First-principles data

When the Ta5W4Cu (110) surface [P4/mmm, No. 123] (9.1 Å thick film) is calculated with DFT-PBEsol, the surface energy is 2.96 J/m².
We ran HSEsol on NiV2O6 [Amm2, No. 38] and found that its theoretical band gap is 3.09 eV.
When a tellurium-for-arsenic substitution (site 3 of 3) in Ga2AlAs3 [Cc, No. 9] (sublattice concentration 1/24) is calculated with DFT-PBEsol (remark: doubtful), the substitution energy is 0.92 eV.
When the (11-20) surface of Nb2W3Mo4 [P-3m1] (6.7 Å film) is calculated with r²SCAN+SOC, the work function is 4.72 eV.
We ran DFT-PBEsol on a tin-for-copper substitution in chalcopyrite CuAlS2 (sublattice concentration 1/10) and found that its substitution energy is 3.05 eV.
We ran DFT-r2SCAN on the (11-20) surface of Nb4AlC2P [P-6m2] (4.8 Å film) and found that its surface energy is 2.50 J/m².
When the La3AuS6 (110) surface [P-1, No. 2] (10.7 Å thick film) is calculated with EV93 (remark: doubtful: the cells may differ in a second way, such as a distortion that only some of them made, so their differences needn't come from the stated change), the electron affinity is 4.06 eV.
We ran vdW-DF-C09 on a (11-20)-oriented slab of LiZrSe2 (≈11 Å thick, Se → Te substitution at the outermost Se sites) and found that its density of states within about 0.2 eV of the Fermi level is 0.317 states/eV per atom.
When the Ga2BP3 (010) surface [Cm, No. 8] (10.9 Å thick film) is calculated with DFT-HSE06, the theoretical smallest direct gap is 1.616 eV.
When a 2D slab of SnPt3S2Se6 is calculated with HSEsol+SOC (remark: doubtful), the ionization potential is 6.14 eV.
When the neutral potassium self-interstitial in KAgSiF6 [P312, No. 149] (27 atoms per supercell) is calculated with DFT-HSE06, the theoretical widest gap near the Fermi level is 4.042 eV and the theoretical gap between filled and empty levels is 0.000 eV.
We ran rVV10 on Pd5BiSe2 [I4/mmm, No. 139] and found that its volume is 20.0 Å³ per atom.
When a (110)-oriented slab of Mg2Sc2MnS6 (~10 Å thick, indexed on the ordered crystal's axes, outermost S replaced by Te) is calculated with BLYP, the ionization potential is 4.70 eV.
When a neutral Sc-on-La antisite in LaScGa2 [Fm-3m] (32-atom cell, from the pure elements) is calculated with DFT-PBEsol, the defect formation energy is 0.11 eV.
When a zirconium-for-hafnium substitution in Hf2CSn [R-3m, No. 166] (sublattice concentration 1/14) is calculated with DFT-PBEsol, the substitution energy is -0.12 eV.
We ran MS1 on the SrPtGe (001) surface [P213, No. 198] (13.2 Å thick film) (remark: doubtful: it includes the strain energy of another functional's geometry) and found that its surface energy is 1.10 J/m².